Simulation summary

[RPBE//rev-vdW-DF2] the reaction CH3OH* → CH3O* + H* on Ru(0001) precovered with 5.9 CH3 per nm², 1.02 nm² cell (remark: the reactant is unbound in this method, so this means little): forward barrier E_a,fwd, referenced to the adsorbed reactant = 0.55 eV
[rev-vdW-DF2] CH3CH(CH3)OH* dissociation to CH3C(CH3)OH* and H* on the Rh(111) surface with 1.9 preadsorbed EtCp ligands per nm², in-plane cell area 1.57 nm² (remark: this method missed its lab check on clean surfaces' barriers; any barrier to entering the layer is left out): apparent activation barrier, referenced to the gas-phase reactant = 0.11 eV
[r2SCAN] RuTi (space group Pm-3m), (111) surface, 15.9 Å slab, relaxed in the 1×1 cell, cut between atomic planes 0.89 Å apart, with Ti outermost on one side and Ru on the other, on the side cut with Ru outermost, for the Ti atom 0.68 Å below the outermost atom (remark: r2SCAN probably overstates the clean faces' magnetism): outward relaxation relative to the bulk-terminated position = -0.04 Å, in-plane displacement from the bulk position = 0.00 Å, QTAIM atomic charge = 1.27 e, minimum Ti-Ru distance = 2.596 Å, atomic magnetic moment = 0.17 Bohr magnetons
[ωB97M-V/C-PCM//B3LYP-D4] aqueous cleavage of the Si-O bond of Si(OH)3-OB(OH)3⁻ (a cluster model of borosilicate glass) by HO2⁻ (keeping its O-O bond), 3 added explicit waters, c(etchant) = 1 mol/L, along the associative path (remark: this method missed its lab check; the change with temperature is unreliable; continuum solvation is poor at so high a charge): common logarithm of the transition-state theory (TST) rate per bond per second in 1 molar etchant at 80 °C = 2.9